Calculated properties

* SiH3F/Mo(321) adsorption system: detailed balance with unit sticking on rev-vdW-DF2 (remark: this method missed its lab check on binding energies; some starts fell apart, so it may be short-lived) log10 of the desorption rate constant in s⁻¹ (200 °C) -7.9, log10 of the desorption rate constant in s⁻¹ (300 °C) -3.6, log10 of the desorption rate constant in s⁻¹ (400 °C) -0.6
* HI adsorbate on the Si termination of hexagonal MoSi2(10-11): detailed balance with unit sticking on rev-vdW-DF2 (remark: this method missed its lab check on binding energies; some starts fell apart, so it may be short-lived) log10 of the desorption rate constant in s⁻¹ (200 °C) 11.5, log10 of the desorption rate constant in s⁻¹ (300 °C) 11.9, log10 of the desorption rate constant in s⁻¹ (400 °C) 12.3
* CH3NCH2–NiSi(010) adsorption system (nickel/silicon surface termination, Miller indices in the b < a < c setting): detailed balance with unit sticking on RPBE//rev-vdW-DF2 (remark: the same calculation in rev-vdW-DF2 missed its lab check on binding energies) log10 of the desorption rate constant in s⁻¹ (200 °C) 3.1, log10 of the desorption rate constant in s⁻¹ (300 °C) 5.7, log10 of the desorption rate constant in s⁻¹ (400 °C) 7.5
* I_ad on Ru(0001): detailed balance with unit sticking on rev-vdW-DF2 (remark: this method missed its lab check on binding energies) log10 of the desorption rate constant in s⁻¹ (200 °C) -24.8, log10 of the desorption rate constant in s⁻¹ (300 °C) -18.0, log10 of the desorption rate constant in s⁻¹ (400 °C) -13.2